Calculated properties

Formula, Case, Theory, Remark, Result
"a 2-atom Cu cluster on TiN(111), with a full layer of O in the places of the next N, and H on one O in three", "lowest form found, unreacted with the surface", RPBE, the same calculation in r2SCAN+rVV10 missed its lab check; the intact adatom is only metastable; an idealized termination, "−E_form per atom of the adsorbed cluster, relative to isolated adatoms (positive = stable) 0.89 eV; single-atom removal energy, referenced to an isolated adatom on the surface 1.77 eV"
Zn_4 on α-cristobalite SiO2(101) with 4.9 F/nm², "most stable configuration found, no reaction with the surface", PBEsol, the same calculation in r2SCAN+rVV10 missed its lab check, "−E_form per atom of the adsorbed cluster, relative to isolated adatoms (positive = stable) 0.37 eV; single-atom removal energy, referenced to an isolated adatom on the surface 0.96 eV; formation energy per atom with respect to bulk metal 1.18 eV; mean adsorption energy per atom relative to free atoms (positive = exothermic) 0.40 eV; energy to split into supported clusters of 2 and 2 atoms 1.25 eV"
"6-atom W cluster on hydroxylated α-Al2O3(0001), with 15.3 bridging OH per nm²", "most stable configuration found, no reaction with the surface", r²SCAN+rVV10, this method missed its lab check; the intact adatom is only metastable; rests on an intact structure that is metastable against reacting with the surface, "−E_form per atom of the adsorbed cluster, relative to isolated adatoms (positive = stable) 3.86 eV"
a 4-atom Au cluster on monolayer MoSe2, "lowest form found, unreacted with the surface", HSE06+D3(BJ)//r²SCAN+rVV10, the same calculation in r2SCAN+rVV10 missed its lab check, "−E_form per atom of the adsorbed cluster, relative to isolated adatoms (positive = stable) 1.12 eV; mean adsorption energy per atom relative to free atoms (positive = exothermic) 2.14 eV; energy to split into supported clusters of 2 and 2 atoms 1.21 eV"
niobium cluster (n = 4) on a bare GaAs(110) substrate, "most stable configuration found, no reaction with the surface", HSE06+D3(BJ)//r²SCAN+rVV10, "the same calculation in r2SCAN+rVV10 missed its lab check; a much lower form counts as reacted only by a slightly stretched bond; a larger cell may hold a lower, longer shape; rests on an intact structure that is metastable against reacting with the surface; the flat form isn't level", "−E_form per atom of the adsorbed cluster, relative to isolated adatoms (positive = stable) 0.82 eV; mean adsorption energy per atom relative to free atoms (positive = exothermic) 5.25 eV; energy to split into supported clusters of 2 and 2 atoms 1.53 eV"
Fe4/Ir(111), "most stable configuration found, no reaction with the surface", r²SCAN+rVV10, this method missed its lab check, "−E_form per atom of the adsorbed cluster, relative to isolated adatoms (positive = stable) 0.10 eV; single-atom removal energy, referenced to an isolated adatom on the surface 0.21 eV; formation energy per atom with respect to bulk metal 0.27 eV; mean adsorption energy per atom relative to free atoms (positive = exothermic) 4.62 eV; energy to split into supported clusters of 2 and 2 atoms 0.40 eV"
"Re cluster of 4 atoms on the Si(111) surface, each top Si site bearing a single CH3", "most stable configuration found, no reaction with the surface", rev-vdW-DF2, the same calculation in r2SCAN+rVV10 missed its lab check; may include a change of the surface itself; rests on an intact structure that is metastable against reacting with the surface, "−E_form per atom of the adsorbed cluster, relative to isolated adatoms (positive = stable) 3.49 eV; single-atom removal energy, referenced to an isolated adatom on the surface 5.53 eV; energy to split into supported clusters of 2 and 2 atoms 5.80 eV"
Mg6/Al(111), "most stable configuration found, no reaction with the surface", RPBE, the same calculation in r2SCAN+rVV10 missed its lab check, "−E_form per atom of the adsorbed cluster, relative to isolated adatoms (positive = stable) 0.32 eV; single-atom removal energy, referenced to an isolated adatom on the surface 0.39 eV; formation energy per atom with respect to bulk metal 0.21 eV; mean adsorption energy per atom relative to free atoms (positive = exothermic) 1.12 eV; energy to split into supported clusters of 4 and 2 atoms 0.52 eV; energy to split into supported clusters of 3 and 3 atoms 0.55 eV"
monolayer MoS2 with an adsorbed Zn_2 cluster, "most stable configuration found, no reaction with the surface", rev-vdW-DF2, the same calculation in r2SCAN+rVV10 missed its lab check, "−E_form per atom of the adsorbed cluster, relative to isolated adatoms (positive = stable) 0.05 eV; single-atom removal energy, referenced to an isolated adatom on the surface 0.11 eV; formation energy per atom with respect to bulk metal 0.89 eV; mean adsorption energy per atom relative to free atoms (positive = exothermic) 0.21 eV"
Fe_3 on clean β-Si3N4(0001), "most stable configuration found, no reaction with the surface", rev-vdW-DF2, "the same calculation in r2SCAN+rVV10 missed its lab check; the surface is metastable, as it has a lower form", "−E_form per atom of the adsorbed cluster, relative to isolated adatoms (positive = stable) 0.05 eV; single-atom removal energy, referenced to an isolated adatom on the surface 0.42 eV; formation energy per atom with respect to bulk metal 0.37 eV; mean adsorption energy per atom relative to free atoms (positive = exothermic) 4.66 eV"
monolayer MoTe2 with an adsorbed Au_4 cluster, "most stable configuration found, no reaction with the surface", rev-vdW-DF2, the same calculation in r2SCAN+rVV10 missed its lab check, "−E_form per atom of the adsorbed cluster, relative to isolated adatoms (positive = stable) 0.91 eV; single-atom removal energy, referenced to an isolated adatom on the surface 1.53 eV; formation energy per atom with respect to bulk metal 1.19 eV; mean adsorption energy per atom relative to free atoms (positive = exothermic) 2.18 eV; energy to split into supported clusters of 2 and 2 atoms 1.14 eV"
iron cluster (n = 2) on a bare AlN(10-10) substrate, "most stable configuration found, no reaction with the surface", HSE06+D3(BJ)//r²SCAN+rVV10, the same calculation in r2SCAN+rVV10 missed its lab check, "−E_form per atom of the adsorbed cluster, relative to isolated adatoms (positive = stable) -0.05 eV; single-atom removal energy, referenced to an isolated adatom on the surface -0.09 eV; mean adsorption energy per atom relative to free atoms (positive = exothermic) 2.41 eV"
Nb6/Mo(110), "most stable configuration found, no reaction with the surface", RPBE, the same calculation in r2SCAN+rVV10 missed its lab check, "−E_form per atom of the adsorbed cluster, relative to isolated adatoms (positive = stable) 0.55 eV; single-atom removal energy, referenced to an isolated adatom on the surface 0.89 eV; formation energy per atom with respect to bulk metal 0.14 eV; mean adsorption energy per atom relative to free atoms (positive = exothermic) 6.24 eV; energy to split into supported clusters of 4 and 2 atoms 0.73 eV; energy to split into supported clusters of 3 and 3 atoms 0.96 eV"
cluster of 3 gold atoms on hydroxylated monoclinic HfO2(-111) with terminal and bridging OH densities of 2.3 and 2.3 per nm², "most stable configuration found, no reaction with the surface", r²SCAN+rVV10, this method missed its lab check, "−E_form per atom of the adsorbed cluster, relative to isolated adatoms (positive = stable) 1.07 eV; single-atom removal energy, referenced to an isolated adatom on the surface 0.70 eV; formation energy per atom with respect to bulk metal 1.47 eV; mean adsorption energy per atom relative to free atoms (positive = exothermic) 2.35 eV"
supported Pd_2 cluster on 1L PtSe2 (1T polytype), "most stable configuration found, no reaction with the surface", PBEsol, the same calculation in r2SCAN+rVV10 missed its lab check; rests on an intact structure that is metastable against reacting with the surface, "−E_form per atom of the adsorbed cluster, relative to isolated adatoms (positive = stable) 0.10 eV; single-atom removal energy, referenced to an isolated adatom on the surface 0.19 eV; formation energy per atom with respect to bulk metal 1.51 eV; mean adsorption energy per atom relative to free atoms (positive = exothermic) 2.94 eV"
platinum cluster (n = 2) on a bare RuO2(110) substrate, "most stable configuration found, no reaction with the surface", r²SCAN+rVV10, this method missed its lab check; the slab's magnetism may be an artefact, "−E_form per atom of the adsorbed cluster, relative to isolated adatoms (positive = stable) 0.63 eV; single-atom removal energy, referenced to an isolated adatom on the surface 1.27 eV; formation energy per atom with respect to bulk metal 2.01 eV; mean adsorption energy per atom relative to free atoms (positive = exothermic) 4.10 eV"
manganese cluster (n = 4) on a bare ZrN(100) substrate, "most stable configuration found, no reaction with the surface", PBEsol, the same calculation in r2SCAN+rVV10 missed its lab check, "−E_form per atom of the adsorbed cluster, relative to isolated adatoms (positive = stable) 0.82 eV; single-atom removal energy, referenced to an isolated adatom on the surface 1.49 eV; mean adsorption energy per atom relative to free atoms (positive = exothermic) 3.12 eV; energy to split into supported clusters of 2 and 2 atoms 1.25 eV"
"3-atom Mg cluster supported on H-covered Ru(0001) (one full layer of H, all in fcc hollows)", "most stable configuration found, no reaction with the surface", RPBE, the same calculation in r2SCAN+rVV10 missed its lab check, "−E_form per atom of the adsorbed cluster, relative to isolated adatoms (positive = stable) 0.27 eV; single-atom removal energy, referenced to an isolated adatom on the surface 0.50 eV; formation energy per atom with respect to bulk metal 0.17 eV; mean adsorption energy per atom relative to free atoms (positive = exothermic) 1.16 eV"
a 4-atom W cluster on bare monoclinic WO3(001), "lowest form found, unreacted with the surface", HSE06+D3(BJ)//r²SCAN+rVV10, the same calculation in r2SCAN+rVV10 missed its lab check; may include a change of the surface itself; an atom lies within the surface; rests on an intact structure that is metastable against reacting with the surface; the program warned about an electronic state, "−E_form per atom of the adsorbed cluster, relative to isolated adatoms (positive = stable) -0.28 eV; mean adsorption energy per atom relative to free atoms (positive = exothermic) 5.51 eV"
Fe3/Ti(0001), "most stable configuration found, no reaction with the surface", r²SCAN+rVV10, this method missed its lab check; rests on an intact structure that is metastable against reacting with the surface; the slab's magnetism may be an artefact; its magnetic state differs between methods, "−E_form per atom of the adsorbed cluster, relative to isolated adatoms (positive = stable) 0.35 eV; single-atom removal energy, referenced to an isolated adatom on the surface 0.62 eV; formation energy per atom with respect to bulk metal 0.63 eV; mean adsorption energy per atom relative to free atoms (positive = exothermic) 4.26 eV"
Nb_6 cluster on the clean wurtzite ZnO(10-10) surface, "most stable configuration found, no reaction with the surface", HSE06+D3(BJ)//r²SCAN+rVV10, "the same calculation in r2SCAN+rVV10 missed its lab check; a larger cell may hold a lower, longer shape; rests on an intact structure that is metastable against reacting with the surface; the flat form isn't level", "−E_form per atom of the adsorbed cluster, relative to isolated adatoms (positive = stable) 1.64 eV; mean adsorption energy per atom relative to free atoms (positive = exothermic) 4.92 eV; energy to split into supported clusters of 4 and 2 atoms 2.10 eV"
iron cluster (n = 4) on a bare MgO(100) substrate, "most stable configuration found, no reaction with the surface", r²SCAN+rVV10, "this method missed its lab check; a larger cell may hold a lower, longer shape", "−E_form per atom of the adsorbed cluster, relative to isolated adatoms (positive = stable) 0.85 eV; single-atom removal energy, referenced to an isolated adatom on the surface 1.80 eV; formation energy per atom with respect to bulk metal 2.32 eV; mean adsorption energy per atom relative to free atoms (positive = exothermic) 2.56 eV; energy to split into supported clusters of 2 and 2 atoms 2.42 eV"